When an antiparallel WSe2/MoSe2 van der Waals bilayer with stacking sequence AbA/BaB (bottom layer first) (sites lettered from the bottom, anions in capitals, strained to a common lattice, doped by two symmetric gates, carriers at 300 K, atoms held fixed, steps are vacuum above minus below, each extrapolated to the plane midway between the outermost atoms) is calculated with rev-vdW-DF2 (remark: the same calculation in r2SCAN+rVV10 missed its lab check), the potential step at a hole density of 3×10¹³ cm⁻² is -90.0 mV, the potential step at a hole density of 1×10¹³ cm⁻² is -58.0 mV, the potential step at a hole density of 0.3×10¹³ cm⁻² is -45.3 mV, the potential step at charge neutrality is -39.6 mV, the potential step ΔV at 0.3×10¹³ cm⁻² electron doping is -49.9 mV and the potential step ΔV at 1×10¹³ cm⁻² electron doping is -71.7 mV. When bilayer 3R-MoS2 with stacking sequence AbA-BcB from bottom to top (sites labeled bottom to top, uppercase for anions, carriers induced equally by top and bottom gates, Fermi-Dirac occupations at 300 K, frozen geometry, potential in the vacuum above minus that below, each extrapolated to midway between the highest and lowest atoms) is calculated with LDA (remark: the same calculation in r2SCAN+rVV10 missed its lab check), the potential step at a hole density of 3×10¹³ cm⁻² is -70.5 mV, the potential step at a hole density of 1×10¹³ cm⁻² is -79.6 mV, the potential step at a hole density of 0.3×10¹³ cm⁻² is -83.0 mV, the potential step at charge neutrality is -84.6 mV, the potential step ΔV at 0.3×10¹³ cm⁻² electron doping is -79.3 mV and the potential step ΔV at 1×10¹³ cm⁻² electron doping is -68.4 mV. When double-layer α-In2Se3 with an AbBcA lower layer (4-fold side down) and a BaCcB upper layer (4-fold side up) (sites labeled bottom to top, uppercase for anions, carriers induced equally by top and bottom gates, Fermi-Dirac occupations at 300 K, frozen geometry, potential in the vacuum above minus that below, each extrapolated to midway between the highest and lowest atoms) is calculated with LDA (remark: the same calculation in r2SCAN+rVV10 missed its lab check), the potential step at a hole density of 3×10¹³ cm⁻² is 32.3 mV, the potential step at a hole density of 1×10¹³ cm⁻² is 37.4 mV, the potential step at a hole density of 0.3×10¹³ cm⁻² is 39.7 mV, the potential step at charge neutrality is 40.8 mV, the potential step ΔV at 0.3×10¹³ cm⁻² electron doping is 39.2 mV and the potential step ΔV at 1×10¹³ cm⁻² electron doping is 35.4 mV. When the SeMoS/SMoSe bilayer of Janus MoSSe in the AbA BcB configuration (sites labeled bottom to top, uppercase for anions, carriers induced equally by top and bottom gates, Fermi-Dirac occupations at 300 K, frozen geometry, potential in the vacuum above minus that below, each extrapolated to midway between the highest and lowest atoms) is calculated with r2SCAN+rVV10 (remark: this method missed its lab check), the potential step at a hole density of 3×10¹³ cm⁻² is -52.7 mV, the potential step at a hole density of 1×10¹³ cm⁻² is -61.2 mV, the potential step at a hole density of 0.3×10¹³ cm⁻² is -64.6 mV, the potential step at charge neutrality is -66.1 mV, the potential step ΔV at 0.3×10¹³ cm⁻² electron doping is -48.3 mV and the potential step ΔV at 1×10¹³ cm⁻² electron doping is -30.8 mV. We ran LDA on 3-layer WS2 with AbA CaC AbA stacking (sites labeled bottom to top, uppercase for anions, carriers induced equally by top and bottom gates, Fermi-Dirac occupations at 300 K, frozen geometry, potential in the vacuum above minus that below, each extrapolated to midway between the highest and lowest atoms) (remark: the same calculation in r2SCAN+rVV10 missed its lab check) and found that its potential step at a hole density of 3×10¹³ cm⁻² is 0.0 mV, its potential step at a hole density of 1×10¹³ cm⁻² is 0.0 mV, its potential step at a hole density of 0.3×10¹³ cm⁻² is 0.0 mV, its potential step at charge neutrality is 0.0 mV, its potential step ΔV at 0.3×10¹³ cm⁻² electron doping is 0.0 mV and its potential step ΔV at 1×10¹³ cm⁻² electron doping is 0.0 mV. When a 3-layer stack of InSe in AbbA BccB AbbA stacking (sites labeled bottom to top, uppercase for anions, carriers induced equally by top and bottom gates, Fermi-Dirac occupations at 300 K, frozen geometry, potential in the vacuum above minus that below, each extrapolated to midway between the highest and lowest atoms) is calculated with LDA (remark: the same calculation in r2SCAN+rVV10 missed its lab check), the potential step at a hole density of 3×10¹³ cm⁻² is 0.1 mV, the potential step at a hole density of 1×10¹³ cm⁻² is 0.0 mV, the potential step at a hole density of 0.3×10¹³ cm⁻² is 0.0 mV, the potential step at charge neutrality is 0.0 mV, the potential step ΔV at 0.3×10¹³ cm⁻² electron doping is 0.0 mV and the potential step ΔV at 1×10¹³ cm⁻² electron doping is 0.0 mV. We ran rev-vdW-DF2 on a 3-layer stack of H-MoTe2 in AbA CaC AbA stacking (sites lettered from the bottom, anions in capitals, doped by two symmetric gates, carriers at 300 K, atoms held fixed, steps are vacuum above minus below, each extrapolated to the plane midway between the outermost atoms) (remark: the same calculation in r2SCAN+rVV10 missed its lab check) and found that its potential step at a hole density of 3×10¹³ cm⁻² is 0.0 mV, its potential step at a hole density of 1×10¹³ cm⁻² is 0.0 mV, its potential step at a hole density of 0.3×10¹³ cm⁻² is 0.0 mV, its potential step at charge neutrality is 0.0 mV, its potential step ΔV at 0.3×10¹³ cm⁻² electron doping is 0.0 mV and its potential step ΔV at 1×10¹³ cm⁻² electron doping is 0.0 mV. We ran LDA on an antiparallel bilayer of HfSe2 in AbC AcB stacking (sites lettered from the bottom, anions in capitals, doped by two symmetric gates, carriers at 300 K, atoms held fixed, steps are vacuum above minus below, each extrapolated to the plane midway between the outermost atoms) (remark: the same calculation in r2SCAN+rVV10 missed its lab check) and found that its potential step at a hole density of 3×10¹³ cm⁻² is 63.6 mV, its potential step at a hole density of 1×10¹³ cm⁻² is 79.0 mV, its potential step at a hole density of 0.3×10¹³ cm⁻² is 97.8 mV, its potential step at charge neutrality is 106.2 mV, its potential step ΔV at 0.3×10¹³ cm⁻² electron doping is 90.9 mV and its potential step ΔV at 1×10¹³ cm⁻² electron doping is 60.2 mV. When AcBbA BcCaB-stacked bilayer In2S3 (α-In2Se3 structure) with the tetrahedral sides facing each other (sites labeled bottom to top, uppercase for anions, carriers induced equally by top and bottom gates, Fermi-Dirac occupations at 300 K, frozen geometry, potential in the vacuum above minus that below, each extrapolated to midway between the highest and lowest atoms) is calculated with rev-vdW-DF2 with spin-orbit coupling (remark: the same calculation in r2SCAN+rVV10 missed its lab check), the potential step at a hole density of 3×10¹³ cm⁻² is 1.7 mV, the potential step at a hole density of 1×10¹³ cm⁻² is 3.0 mV, the potential step at a hole density of 0.3×10¹³ cm⁻² is 5.7 mV, the potential step at charge neutrality is 10.4 mV, the potential step ΔV at 0.3×10¹³ cm⁻² electron doping is 8.7 mV and the potential step ΔV at 1×10¹³ cm⁻² electron doping is 5.2 mV. We ran rev-vdW-DF2 with spin-orbit coupling on 3L-MoSe2 in the AbA-BcB-AbA configuration (sites labeled bottom to top, uppercase for anions, carriers induced equally by top and bottom gates, Fermi-Dirac occupations at 300 K, frozen geometry, potential in the vacuum above minus that below, each extrapolated to midway between the highest and lowest atoms) (remark: the same calculation in r2SCAN+rVV10 missed its lab check) and found that its potential step at a hole density of 3×10¹³ cm⁻² is 0.0 mV, its potential step at a hole density of 1×10¹³ cm⁻² is 0.0 mV, its potential step at a hole density of 0.3×10¹³ cm⁻² is 0.0 mV, its potential step at charge neutrality is 0.0 mV, its potential step ΔV at 0.3×10¹³ cm⁻² electron doping is 0.0 mV and its potential step ΔV at 1×10¹³ cm⁻² electron doping is 0.0 mV. We ran rev-vdW-DF2 on the SWSe/SeWS bilayer of Janus WSSe in the AbA BcB configuration (sites labeled bottom to top, uppercase for anions, carriers induced equally by top and bottom gates, Fermi-Dirac occupations at 300 K, frozen geometry, potential in the vacuum above minus that below, each extrapolated to midway between the highest and lowest atoms) (remark: the same calculation in r2SCAN+rVV10 missed its lab check) and found that its potential step at a hole density of 3×10¹³ cm⁻² is -17.9 mV, its potential step at a hole density of 1×10¹³ cm⁻² is -29.8 mV, its potential step at a hole density of 0.3×10¹³ cm⁻² is -36.0 mV, its potential step at charge neutrality is -39.3 mV, its potential step ΔV at 0.3×10¹³ cm⁻² electron doping is -36.1 mV and its potential step ΔV at 1×10¹³ cm⁻² electron doping is -29.3 mV. We ran r2SCAN+rVV10 on a 3-layer stack of WSe2 in AbA CaC AbA stacking (sites lettered from the bottom, anions in capitals, doped by two symmetric gates, carriers at 300 K, atoms held fixed, steps are vacuum above minus below, each extrapolated to the plane midway between the outermost atoms) (remark: this method missed its lab check) and found that its potential step at a hole density of 3×10¹³ cm⁻² is 0.0 mV, its potential step at a hole density of 1×10¹³ cm⁻² is 0.0 mV, its potential step at a hole density of 0.3×10¹³ cm⁻² is 0.0 mV, its potential step at charge neutrality is 0.0 mV, its potential step ΔV at 0.3×10¹³ cm⁻² electron doping is 0.0 mV and its potential step ΔV at 1×10¹³ cm⁻² electron doping is 0.0 mV.